Simulation summary

wurtzite ZnO in P63mc, Ag on Zn's site, net spin 1 μB at charge 0 and 0 μB at charge -1 by HISS (remark: such barriers missed their lab check, and real ones can be far lower) => classical capture barrier from the configuration-coordinate curves (electron capture at charge 0) 0.28 eV, Marcus capture barrier (electron capture at charge 0) 0.32 eV, Marcus capture barrier (hole capture at charge -1) 0.10 eV
amorphous indium gallium oxide with an atomic In:Ga ratio of 2:1, In atom (bonded to 6 O; 3.26 Å from the defect) at an O vacancy (charge +2; the missing O was bonded to 1 In and 2 Ga; nearest metals Ga at 2.1 Å, In at 2.4 Å, Ga at 2.6 Å, In at 3.3 Å and In at 3.3 Å) by r2SCAN (remark: not checked against measurements; a learned potential made the glass; without the cell's charged background, about 0.2 eV higher per unit of positive charge; with the core hole its sign may differ) => initial-state In 1s binding-energy shift (relative to its element's mean in the defect-free film) 0.56 eV, initial-state In 1s binding-energy shift (relative to the same atom without the defect) -0.01 eV
vacant Ti site on the Si/Ti-terminated (010) facet of TiSi (structure type FeB), unreconstructed by RPBE (remark: the same calculation in r2SCAN missed its lab check on pure metals' adatoms; uses lower magnetic states in which it wasn't relaxed; this ideal face wouldn't be stable in equilibrium) => migration barrier (along [001]) 1.63 eV, activation energy of diffusion, formation plus migration (along [001], stoichiometric crystal at 300 °C) 2.06 eV, migration barrier (across [001]) 1.59 eV, activation energy of diffusion, formation plus migration (across [001], stoichiometric crystal at 300 °C) 2.02 eV
surface reaction CH₃N(CH₃)CH₂CN(CH₃)CH₃* + O* ⟶ CH₃N(CH₂)CH₂CN(CH₃)CH₃* + OH* on the Ni(111) slab by harmonic transition-state theory on r2SCAN+rVV10//rev-vdW-DF2 (remark: the same calculation in rev-vdW-DF2 missed its lab check on barriers; close to its periodic image, so may depend on the cell's size) => log10 of the forward rate constant in s⁻¹ (200 °C, per site at unit coverages) 1.7, log10 of the forward rate constant in s⁻¹ (300 °C, per site at unit coverages) 3.6, log10 of the forward rate constant in s⁻¹ (400 °C, per site at unit coverages) 5.0, log10 of the backward rate constant in s⁻¹ (300 °C, per site at unit coverages) 3.1
Ga(NMe2)3 adsorbed on bare bixbyite In2O3(111), not dissociated, surface concentration 0.56E14 cm-2 by RPBE-D3//r2SCAN+rVV10 (remark: not checked against measurements; the gap nearly closes, so it's sensitive to the cell and method; counts from the monomer, though the vapour can be largely dimers) => adsorption energy (negative if bound) -2.75 eV
a free-standing (011) film of 8 cation layers cut from polar orthorhombic (Pca21) Hf0.5Zr0.5O2, polar axis c, Hf and Zr in alternate planes, with 1 HCl taken up on each face per 37 Å² cell by r2SCAN+rVV10 (remark: not checked against measurements; it may have no barrier to the lower form; sensitive to the arrangement of H; only metastable) => vacuum level at the polarization's positive face minus that at its negative face -2.61 eV
gaseous [CuCl]2, name: copper monochloride dimer by binary-encounter-Bethe (BEB) theory on Hartree-Fock orbitals with an ωB97M-V threshold (remark: not checked against measurements; Hartree-Fock's electronic state may differ from DFT's) => electron-impact ionization rate coefficient (Maxwellian electrons, kT = 2 eV) 2.1e-16 m³/s, electron-impact ionization rate coefficient (Maxwellian electrons, kT = 3 eV) 1.8e-15 m³/s, electron-impact ionization rate coefficient (Maxwellian electrons, kT = 5 eV) 1.2e-14 m³/s, electron-impact ionization rate coefficient (Maxwellian electrons, kT = 10 eV) 6.8e-14 m³/s
magnesium oxide, vacant Mg site (Va(Mg)), ground-state structure at each charge state q by HSEsol (remark: not checked against measurements) => relaxation volume (charge -1, Fermi level at the valence band top) 2.4 Å³, relaxation volume (charge -1, Fermi level at the conduction band bottom) -7.7 Å³